Calculated properties

* SiO2 on Si3N4, added As atom (bonded to 1 N at 1.81 Å, 1 O at 1.90 Å and 1 Si at 2.51 Å; at the interface) at a Si dangling bond (backed by two N and one O) with As in place of the Si (charge -2; at the interface) in a stack: HSE06 (remark: one small model of the interface) IAO atomic charge of arsenic in the electronic ground state 0.47 e